First-principles data

BaZnTiSe4(100) in P4/nbm, 8.1 Å thick layer by vdW-DF-cx => conduction band minimum below the vacuum level 4.04 eV
ordered AlAs0.5Sb0.5(11-20) in P3m1, 4.2 Å thick layer by hybrid DFT (HSE06) => conduction band minimum below the vacuum level 3.55 eV
Cs2BaI4(010) in C2/m, 7.6 Å thick layer by DFT (PBEsol) => conduction band minimum below the vacuum level 2.24 eV
NaHF2(001) in Pnnm, 5.2 Å thick layer by hybrid DFT (HSE06) => conduction band minimum below the vacuum level 1.05 eV